Calculated properties

crystal; symmetry; method; remark; result
Ca3CrS4; Cmce; r²SCAN+rVV10; -; "largest atom-resolved magnetic moment 3.49 Bohr magnetons; magnetisation μ0M 0.27 T; E(lowest non-FM order) − E(FM) 0.0 meV per magnetic atom"
KDy2NiO5; C2/m; r²SCAN+U; 4f moments left out; "largest atom-resolved magnetic moment 1.53 Bohr magnetons; magnetisation μ0M 0.10 T; E(lowest non-FM order) − E(FM) 2 meV per magnetic atom"
CsTiO2; I-42d; r²SCAN+U; -; "largest atom-resolved magnetic moment 0.59 Bohr magnetons; magnetisation μ0M 0.00 T; E(lowest non-FM order) − E(FM) -4.7 meV per magnetic atom"
KNiSe2; R-3m; r²SCAN+rVV10; the magnetic order is undecided; "largest atom-resolved magnetic moment 0.89 Bohr magnetons; magnetisation μ0M 0.00 T; Fermi-level spin polarization magnitude 0.0 %; E(lowest non-FM order) − E(FM) -1 meV per magnetic atom"
K3NaW2Tc2O12; I-42d; r²SCAN+rVV10; -; "largest atom-resolved magnetic moment 1.39 Bohr magnetons; magnetisation μ0M 0.00 T; E(lowest non-FM order) − E(FM) -230 meV per magnetic atom"
Cs3Zn2W2Cl13; Cm; r²SCAN+U+rVV10; -; "largest atom-resolved magnetic moment 1.76 Bohr magnetons; magnetisation μ0M 0.00 T; E(lowest non-FM order) − E(FM) -98.7 meV per magnetic atom"
NH4FeSe2; C2/m; r²SCAN+rVV10; -; "largest atom-resolved magnetic moment 3.31 Bohr magnetons; magnetisation μ0M 0.00 T; E(lowest non-FM order) − E(FM) -503 meV per magnetic atom"
Mn2BiAs; P-6m2; r2SCAN meta-GGA; -; "largest atom-resolved magnetic moment 4.01 Bohr magnetons; magnetisation μ0M 1.09 T; Fermi-level spin polarization magnitude 21 %; E(lowest non-FM order) − E(FM) 9 meV per magnetic atom"